Computed values

crystal	symmetry	case	method	remark	top zone-centre optical mode [cm⁻¹]
FMgNZn	P3m1	-	SevenNet-0 (machine-learned potential)	without LO-TO splitting	651
Mg2O6SiTi	R3	+2% [0001] uniaxial strain	rigid-ion Morse (force field)	without LO-TO splitting	842